| Compound | Case | Theory | Remark | κ_lat(200 K) [W/mK] | κ_lat(400 K) [W/mK] | κ_lat(600 K) [W/mK] |
|---|---|---|---|---|---|---|
| β-SiC | platinum replacing carbon (Pt_C), 1 × 10²⁰ cm⁻³ defects in the +1 charge state, 1 unpaired electron each, excluding scattering by free carriers | r2SCAN + T-matrix and Boltzmann transport | this method missed its lab check on dopants that give free carriers; the defect's scattering is probably a little low; leaves out scattering by the defect's spin or reorientation | 179 | 133 | 103 |